We ran DFT-PBEsol on the (100) surface of AlBN2 in P-4m2 (9.8 Å film) and found that its ionization energy is 5.59 eV.
We ran HSE06+D3(BJ) on a freestanding sheet of Hf₂S₁₀Sn₂Zr in Cm (layer count 2) and found that its ionization energy is 7.23 eV.
When a freestanding sheet of Ge₂S₂Se₈Sn₃ in Cm (1L nanosheet) is calculated with rVV10 (remark: doubtful), the ionization energy is 6.03 eV.
We ran rev-vdW-DF2 on the (110) surface plane of GeSiSn₂ in I4̄2d (8.6 Å slab, dangling bonds saturated with H) and found that its ionization energy is 4.66 eV.